DFT results

We ran r2SCAN+rVV10 on a shorted capacitor of tetragonal (P4mm) PbZr0.5Ti0.5O3 (001) between V(001) electrodes (17 cation planes thick, ending in PbO, ordered alloy, bcc V strained to fit the film, single domain) (remark: not checked against measurements) and found that its mean bulk cation–anion polar displacement along the out-of-plane direction is 0.42 Å.
When a short-circuited IrO2(100)/Hf0.5Zr0.5O2(001)/IrO2(100) capacitor with a polar Pca2_1 film and O-terminated electrodes (8 cation planes thick, ordered alloy, rutile IrO2 strained to fit the film, abrupt single-domain model, polarization counted from cubic fluorite, with 1/2 O removed for each outermost cation at its top interface, polarized toward the top interface) is calculated with r2SCAN+rVV10 (remark: not checked against measurements; the film became distorted at an interface), the mean bulk cation–anion polar displacement along the out-of-plane direction is 0.29 Å.
When a shorted capacitor of wurtzite Al0.67Sc0.33N (0001) between Ti-ended TiN(111) electrodes (8 cation planes thick, ordered alloy with zigzag chains of the rarer cation, rock-salt TiN strained to fit the film, abrupt single-domain model, with 1/3 N removed and 1/3 O added for each outermost cation at its top interface, polarized away from the top interface) is calculated with r2SCAN+rVV10 (remark: not checked against measurements), the mean bulk cation–anion polar displacement along the out-of-plane direction is 0.50 Å.
When a Pca2_1 Hf0.5Zr0.5O2(001) ferroelectric capacitor with Si-terminated CoSi2(001) electrodes under short-circuit boundary conditions (8 cation planes thick, ordered alloy, fluorite-type CoSi2 strained to fit the film, abrupt single-domain model, polarization counted from cubic fluorite, with 1/2 F added for each outermost cation at its top interface, polarized away from the top interface) is calculated with r2SCAN+rVV10 (remark: not checked against measurements), the mean bulk cation–anion polar displacement along the out-of-plane direction is 0.29 Å.
When a wurtzite Ga0.67Sc0.33N(0001) thin-film capacitor with its top and bottom W(110) electrodes shorted together (8 ML (cation planes), zigzag-chain ordering of the minority cation, bcc W coherently strained to the film, one domain) is calculated with r2SCAN+rVV10 (remark: not checked against measurements), the mean bulk cation–anion polar displacement along the out-of-plane direction is 0.58 Å.
We ran r2SCAN+rVV10 on a shorted Hf0.5Zr0.5O2 FeCAP (Pca21 phase, (001) orientation) with RuAl(110) on both sides (8 cation planes thick, ordered alloy, CsCl-type RuAl strained to fit the film, abrupt single-domain model, polarization counted from cubic fluorite, with 1 O added for each outermost cation at its top interface, polarized away from the top interface) (remark: not checked against measurements) and found that its mean bulk cation–anion polar displacement along the out-of-plane direction is 0.29 Å.
We ran r2SCAN+rVV10 on the short-circuited Mo(110)/Pca2_1-Hf0.5Zr0.5O2(001)/Mo(110) heterostructure (8 cation planes thick, ordered alloy, bcc Mo strained to fit the film, abrupt single-domain model, polarization relative to cubic fluorite, Al replacing the metal in the top electrode's first plane, P pointing away from the top interface) (remark: not checked against measurements) and found that its mean bulk cation–anion polar displacement along the out-of-plane direction is 0.29 Å.
We ran r2SCAN+rVV10 on a shorted parallel-plate capacitor made of (0001)-oriented WZ AlN and (111)-oriented, titanium-terminated TiN electrodes (8 cation planes thick, rock-salt TiN strained to fit the film, abrupt single-domain model, with 1 N added for each outermost cation at its top interface, polarized away from the top interface) (remark: not checked against measurements) and found that its mean bulk cation–anion polar displacement along the out-of-plane direction is 0.59 Å.
We ran r2SCAN+rVV10 on a metal-ferroelectric-metal stack of (001)-oriented P4mm PbTiO3 and Al(001) electrodes at zero bias (film of 16 cation layers, bottom termination TiO2, top termination PbO, face-centred cubic Al electrodes matched to the film lattice, ideal abrupt interfaces, single-domain, P directed toward the bottom interface) (remark: not checked against measurements) and found that its mean bulk cation–anion polar displacement along the out-of-plane direction is 0.41 Å.